(110)-oriented tetragonal La2YNi surface [#99], 9.8 Å slab / r2SCAN+rVV10 / computed energy gap 0.00 eV
rhombohedral MgCdHg3S5 [#160] / HSE06 hybrid DFT / lattice parameter a 4.153 angstrom / unit-cell parameter c 50.62 angstrom / mass per unit volume 5.923 g/cm³ / mean nearest-neighbor separation 2.526 angstrom / separation of the closest pair of atoms 2.452 angstrom
monoclinic Ga7PAs2Sb4 [#8], Se incorporated on the As sublattice (site 2 of 2), on 1 of 6 sublattice sites / PET-MAD-S 1.6 (machine-learned potential) / ΔE_sub 0.09 eV
trigonal LaY2Ga6 [#162], Al incorporated on the Ga sublattice, on 1 of 18 sublattice sites / r2SCAN meta-GGA / lattice parameter a 7.319 angstrom / unit-cell parameter c 4.258 angstrom / ⟨d⟩ from the doped site to its 3 NNs 2.449 angstrom / relative change in volume per atom 0.337 %
monoclinic La4BiAsSe2 [#10] / MACE-MPA-0 (machine-learned potential) / formation energy per atom -1.66 eV atom⁻¹
tetragonal V2MoSi [#131], Cr incorporated on the vanadium sublattice, on 1 of 16 sublattice sites / HSE06 hybrid DFT (remark: doubtful: the average over energy may be far from the value at the Fermi level itself, and can even change the other way) / N(E) within ~0.4 eV of EF 0.357 states/eV per atom
(11-20)-oriented trigonal Ta2NbWC2 surface [#156], 4.6 Å slab / r2SCAN+SOC (remark: doubtful: it includes the strain energy of another functional's geometry) / E_surf 3.48 J m⁻²
(010)-oriented monoclinic In2B2PAs3 surface [#8], 5.6 Å slab / DFT (PBEsol) / ionization potential 5.01 eV
Pb7Se4Te3 [Immm], neutral H interstitial, 28-atom cell, from the pure elements / DFT (PBEsol) / defect formation enthalpy ΔHf 1.13 eV
tetragonal BaAgSb [#109] / r2SCAN meta-GGA / formation energy per atom -0.89 eV atom⁻¹
Fe2Al [I41/amd], (110) surface, 5.0 Å film / HSE06 hybrid DFT / net magnetic moment μ 1.90 μB per atom
tetragonal Rb3CrO8 [#121], Mn incorporated on the Cr sublattice, on 1 of 4 sublattice sites / r2SCAN+rVV10 / total spin magnetic moment of the cell 5 μ_B / largest single-site spin moment (m_max) 2.605 μ_B
tetragonal CaBi2O6 [#136] / HISS / computed widest gap in the density of states around EF 1.605 eV / computed E_LUMO − E_HOMO 1.605 eV
hexagonal BaAl2Ga2O7 [#176] / r2SCAN-L / electron band mass 0.38 m₀
orthorhombic TiCo6Al5 [#65] / HSE12s / N(E) within ~0.4 eV of EF 0.398 states/eV per atom
rhombohedral PdNi3Se6 [#146], neutral Se vacancy (site 2 of 2), supercell of 30 atoms / HSE12s / N(E) within ~0.4 eV of EF 0.385 states/eV per atom